Simulation summary

Within r2SCAN-D4//PBE0-D3(BJ), the gas-phase reaction SiF(OMe)3 → SiF(OMe)2 + OMe (remark: not checked against measurements) is found to have a BDE at 298 K of 482.8 kJ/mol.

Within ωB97M(2)//PBE0-D3(BJ), the gas-phase reaction WO2F2 → WOF2 + O (remark: not checked against measurements) is found to have a BDE at 298 K of 686.1 kJ/mol.

the gas-phase reaction PdMe2(cod) → PdMe2 + cod (cod: 1,5-cyclooctadiene) was studied in r2SCAN-D4//PBE0-D3(BJ) (remark: not checked against measurements), where its BDE at 298 K equals 178.8 kJ/mol.

the gas-phase reaction Hf(NH2)(NMe2)3 → Hf(NMe2)3 + NH2 was studied in r2SCAN-D4//PBE0-D3(BJ) (remark: not checked against measurements), where its BDE at 298 K equals 421.6 kJ/mol.

Within r2SCAN-D4//PBE0-D3(BJ), the gas-phase reaction SiH2I2 → SiH2I + I is found to have a BDE at 298 K of 284.9 kJ/mol.

Within r2SCAN-D4//PBE0-D3(BJ), the gas-phase reaction Ta(NEt)(OMe)3 → Ta(NEt)(OMe)2 + OMe (remark: not checked against measurements) is found to have a BDE at 298 K of 451.1 kJ/mol.

Within r2SCAN-D4//PBE0-D3(BJ), the gas-phase reaction Hf(iPr)(NMe2)3 → Hf(NMe2)3 + iPr (remark: not checked against measurements) is found to have a BDE at 298 K of 260.7 kJ/mol.

the gas-phase reaction Si(NMe2)3(acac) → Si(NMe2)2(acac) + NMe2 (acac: acetylacetonato) was studied in ωB97M(2)//PBE0-D3(BJ) (remark: not checked against measurements), where its BDE at 298 K equals 212.3 kJ/mol.

the gas-phase reaction Ti(MeCp)Cl3 → Ti(MeCp)Cl2 + Cl was studied in PBE0-D3(BJ), where its BDE at 298 K equals 348.6 kJ/mol and its ΔS(298 K, 1 bar) for the reaction equals 150 J/(mol K).

the gas-phase reaction PMe2(nPr) → PMe2 + nPr was studied in CCSD(T)//PBE0-D3(BJ), where its BDE at 298 K equals 299.3 kJ/mol.

Within PBE0-D3(BJ), the gas-phase reaction Ir(EtCp)(chd) → Ir(EtCp) + chd (chd: 1,3-cyclohexadiene) (remark: not checked against measurements) is found to have a BDE at 298 K of 463.8 kJ/mol and a ΔS(298 K, 1 bar) for the reaction of 228 J/(mol K).

the gas-phase reaction IrCl4 → IrCl3 + Cl was studied in CCSD(T)//PBE0-D3(BJ) (remark: not checked against measurements; a ground state's spin is unsure; a large T1 diagnostic; the program warned about an electronic state), where its BDE at 298 K equals 231.5 kJ/mol.

Within r2SCAN-D4//PBE0-D3(BJ), the gas-phase reaction Zn(dmae)2 → Zn(dmae) + dmae (dmae: 2-dimethylaminoethoxo) (remark: not checked against measurements) is found to have a BDE at 298 K of 369.9 kJ/mol.

the gas-phase reaction PMe2(NiPr2) → PMe2 + NiPr2 was studied in CCSD(T)//PBE0-D3(BJ) (remark: not checked against measurements), where its BDE at 298 K equals 285.5 kJ/mol.

Within r2SCAN-D4//PBE0-D3(BJ), the gas-phase reaction Ti(SiMe3)(OMe)3 → Ti(OMe)3 + SiMe3 (remark: not checked against measurements) is found to have a BDE at 298 K of 195.7 kJ/mol.

the gas-phase reaction TaF5(CO) → TaF5 + CO was studied in CCSD(T)//PBE0-D3(BJ) (remark: not checked against measurements), where its BDE at 298 K equals 37.3 kJ/mol.